When a Ga atom (bonded to 4 O; 3.85 Å from the defect) at an O vacancy (charge +2; the missing O was bonded to 1 In, 1 Ga and 2 Zn; nearest metals Zn at 2.1 Å, In at 2.2 Å, Zn at 2.3 Å, Ga at 2.6 Å and Ga at 3.6 Å) in a-InGaZnO4 cooled at a rate of 3 × 10¹² K/s is calculated with DFT (r2SCAN) (remark: not checked against measurements; a learned potential made the glass; includes a lasting rearrangement of the glass; without the cell's charged background, about 0.2 eV higher per unit of positive charge; with the core hole its sign may differ), the initial-state Ga 1s core-level shift (CLS) from the mean Ga binding energy in the defect-free film is -0.40 eV and the Ga 1s binding energy shift in the initial-state approximation, relative to the same atom without the defect is 0.11 eV.